Computed values

We ran r²SCAN on the (010) facet of PtIr [Pmmn, orthorhombic] (5.8 Å thick film) (remark: doubtful: it includes the strain energy of another functional's geometry) and found that its surface energy is 2.57 J/m2.
We ran PBEsol on the (11-20) facet of AlInCu<sub>2</sub>O<sub>4</sub> [R-3m, rhombohedral] (7.7 Å thick film) and found that its surface energy is 0.88 J/m2.
We ran SevenNet-0 (machine-learned potential) on the (10-10) surface of NaSrP [P-62m] (6.7 Å film) and found that its surface energy is 0.58 J/m2.
We ran LDA on the (11-20) facet of GaBSb<sub>2</sub> [R3m, rhombohedral] (8.0 Å thick film) (remark: doubtful: it includes the strain energy of another functional's geometry) and found that its surface energy is 0.64 J/m2.
When the (110) surface of VPtSi [F-43m] (4.1 Å film) is calculated with PBEsol, the surface energy is 1.98 J/m2.
When the (010) surface of TiSiN2O [Cc] (11.6 Å film) is calculated with rSCAN (remark: doubtful: it includes the strain energy of another functional's geometry), the surface energy is 1.66 J/m2.
We ran PBE on the (110) facet of L10 PtCo (11.4 Å thick film) and found that its surface energy is 2.13 J/m2.
When the (100) surface of D022 VNi3 [I4/mmm] (3.5 Å film) is calculated with PBEsol, the surface energy is 2.94 J/m2.
When the (001) facet of rock salt tin arsenide (14.3 Å thick film) is calculated with SevenNet-0 (machine-learned potential), the surface energy is 0.19 J/m2.
When the (111) facet of bcc gold (4.8 Å thick film) is calculated with PET-OMAD-S (machine-learned potential), the surface energy is 1.22 J/m2. Measurements on Au (Fm-3m) find a mean surface energy of 1.41 J/m² (at melting point, in vacuum, zero creep).
We ran PBE on the (110) facet of CsCl-type cobalt aluminide (18.1 Å thick film) and found that its surface energy is 2.12 J/m2.
We ran PBE on the (100) facet of Ti<sub>4</sub>O<sub>5</sub> [I4/m, tetragonal] (10.0 Å thick film) and found that its surface energy is 1.20 J/m2.
We ran rigid-ion Morse (force field) on the (001) facet of alpha-PbO2-type tin dioxide (10.5 Å thick film) and found that its surface energy is 2.02 J/m2.
We ran PBEsol on the (11-20) surface of RuNi [R-3m] (6.5 Å film) and found that its surface energy is 2.91 J/m2.
We ran r²SCAN on the (010) surface of Y2Sc3N5 [Immm] (9.3 Å film) (remark: doubtful: it includes the strain energy of another functional's geometry) and found that its surface energy is 1.14 J/m2.
When the (0001) facet of beta-silicon nitride (5.8 Å thick film) is calculated with LDA (remark: doubtful: it includes the strain energy of another functional's geometry), the surface energy is 2.98 J/m2. In experiments on Si3N4 (phase not stated), the mean surface energy is 1.8 J/m² (powder, clean, not oxidised).
We ran Tersoff (force field) on the (11-20) surface of CSi3 [R3m] (5.0 Å film) and found that its surface energy is 1.07 J/m2.
When the (010) facet of cubic palladium diselenide (12.5 Å thick film) is calculated with PET-OMAD-S (machine-learned potential), the surface energy is 0.31 J/m2.
When the (100) facet of IrNiSi<sub>2</sub> [Pmn2<sub>1</sub>, orthorhombic] (6.9 Å thick film) is calculated with r²SCAN, the surface energy is 2.18 J/m2.
We ran PBE on the (11-20) facet of zirconium nitride [P6<sub>3</sub>/mmc, hexagonal] (11.1 Å thick film) (remark: doubtful: it includes the strain energy of another functional's geometry) and found that its surface energy is 2.46 J/m2.
We ran rev-vdW-DF2 on the (11-20) facet of hexagonal tungsten mononitride [P-6m2, hexagonal] (7.1 Å thick film) (remark: doubtful: it includes the strain energy of another functional's geometry) and found that its surface energy is 2.18 J/m2.
When the (110) facet of TlCsClI [P4mm, tetragonal] (13.7 Å thick film) is calculated with PET-OMat-S+D3(BJ) (machine-learned potential), the surface energy is 0.14 J/m2.
When the (11-20) facet of NiAs-type platinum monobismuthide (4.4 Å thick film) is calculated with r²SCAN (remark: doubtful: it includes the strain energy of another functional's geometry), the surface energy is 0.43 J/m2.
When the (100) facet of NiTiGe<sub>2</sub> [Pmn2<sub>1</sub>, orthorhombic] (3.9 Å thick film) is calculated with PET-OMat-S (machine-learned potential), the surface energy is 1.04 J/m2.
When the (11-20) facet of CuCaP [P6<sub>3</sub>/mmc, hexagonal] (8.0 Å thick film) is calculated with PBE (remark: doubtful: it includes the strain energy of another functional's geometry), the surface energy is 1.09 J/m2.
When the (111) facet of L12 Ag<sub>3</sub>Mg (4.7 Å thick film) is calculated with LDA (remark: doubtful: it includes the strain energy of another functional's geometry), the surface energy is 1.07 J/m2.
We ran r²SCAN on the (100) facet of AlSc<sub>4</sub>N<sub>5</sub> [C2/m, monoclinic] (18.0 Å thick film) and found that its surface energy is 3.73 J/m2.
When the (11-20) facet of tantalum phosphide [P-6m2, hexagonal] (6.6 Å thick film) is calculated with SCAN (remark: doubtful: it includes the strain energy of another functional's geometry), the surface energy is 2.70 J/m2.
When the (110) surface of MgZnTe2 [Pmc21] (11.6 Å film) is calculated with PBE, the surface energy is 0.24 J/m2.
We ran PBE on the (11-20) facet of ZnHgCdS<sub>3</sub> [P3m1, trigonal] (4.0 Å thick film) (remark: doubtful: it includes the strain energy of another functional's geometry) and found that its surface energy is 0.20 J/m2.
We ran PBEsol on the (11-20) facet of PtNi [R-3m, rhombohedral] (5.4 Å thick film) and found that its surface energy is 2.41 J/m2.
We ran RPBE on the (11-20) surface of Pb2SeTe [R-3m] (9.0 Å film) (remark: doubtful: it includes the strain energy of another functional's geometry) and found that its surface energy is 0.12 J/m2.